Calculated properties

CdPtF6 in R-3, electrons by HSE06 + spin-orbit coupling => Seebeck coefficient at 600 K and a carrier concentration of 1e+18 cm⁻³ -771 μV/K, Seebeck coefficient at 600 K and a carrier concentration of 1e+19 cm⁻³ -573 μV/K, Seebeck coefficient at 600 K and a carrier concentration of 1e+20 cm⁻³ -375 μV/K, Seebeck coefficient at 600 K and a carrier concentration of 1e+21 cm⁻³ -183 μV/K
Cu2InAlTe4 in I-4, holes by HSE06 + spin-orbit coupling => maximum power factor divided by relaxation time at 600 K with a Seebeck coefficient magnitude of at least 100 μV/K 18 ×10¹⁰ W/(m K² s)
δ-Y2S3 in P21/m by r2SCAN meta-GGA => average second-order on-site IFC of Y atoms 131 N/m, average second-order on-site IFC of S atoms 110 N/m
TiSn(PO4)2 in P21/m by r2SCAN meta-GGA => c<sub>V</sub>(298 K) 0.554 J/(g K)
PdAuBi<sub>2</sub> in #164 by PBEsol + spin-orbit coupling => ω<sub>p</sub> 5.4 eV, Fermi-surface rms of the electron group velocity 0.81 ×10⁶ m/s, spin-summed Fermi-level DOS 0.40 per eV per atom, λ 0.48, electron–phonon transport coupling constant λ<sub>tr</sub> 0.48, phonon energy at 50% of the integrated transport EPC strength λ<sub>tr</sub> 7.8 meV
Ag<sub>2</sub>MgSnSe<sub>4</sub> in #82, electrons in the conduction band by HSE06 + spin-orbit coupling => maximum PF/τ at room temperature 1.5 ×10¹⁰ W/(m K² s), maximum PF/τ at 600 K 4.0 ×10¹⁰ W/(m K² s), maximum PF/τ at 900 K 7.6 ×10¹⁰ W/(m K² s)
Ba<sub>2</sub>TeSe in #166, T/K = 600 by r²SCAN+rVV10 => median mean free path Λ of thermal energy carriers 13 nm, median heat-carrier speed 1.7 km s⁻¹, median phonon lifetime (heat-carrying modes) 7.1 ps
CuAl<sub>5</sub>Te<sub>8</sub> in #5 by r2SCAN meta-GGA => powder SHG coefficient 31.6 pm/V, max. d<sub>SHG</sub> (all polarizations parallel) 46.1 pm/V, Miller's delta 0.104 pm/V
HgCd4Te5 in R3m by r²SCAN + spin-orbit coupling (remark: The undoped crystal's own electrons and holes change the coefficient by 10 μV/K or more up to 10¹⁸ per cm³ at 600 K and up to 10¹⁹ at 900 K, and the second set's often at heavier doping and lower temperature too. Those values, of which some even have their sign reversed, hang on the gap, and on giving electrons and holes the same relaxation time. r2SCAN usually makes a gap too narrow. HSE06 gives these bands a gap of 0.75 eV) => intrinsic a-axis thermopower at room temperature -455 μV/K, intrinsic a-axis thermopower at 600 K -260 μV/K, intrinsic a-axis thermopower at 900 K -192 μV/K
Sc<sub>2</sub>WO<sub>6</sub> in #136, T/K = 300 by r2SCAN meta-GGA => cubic-to-harmonic force ratio in percent at classical thermal displacements 15, Γ<sub>4ph</sub> as a percentage of Γ<sub>total</sub> for heat-carrying phonons 7, 100 × κ<sub>C</sub>/(κ<sub>P</sub> + κ<sub>C</sub>) 6
La<sub>3</sub>SbO<sub>7</sub> in #63, electrons in the conduction band by HSE06 + spin-orbit coupling => Seebeck coefficient at 600 K and a carrier concentration of 1e+18 cm⁻³ -514 μV/K, Seebeck coefficient at 600 K and a carrier concentration of 1e+19 cm⁻³ -318 μV/K, Seebeck coefficient at 600 K and a carrier concentration of 1e+20 cm⁻³ -140 μV/K
Sr<sub>3</sub>Fe<sub>2</sub>PdO<sub>9</sub> in #164 by r²SCAN+U (remark: has imaginary modes; may be too low, without LO-TO splitting) => highest phonon frequency ω<sub>max</sub> 644 cm^-1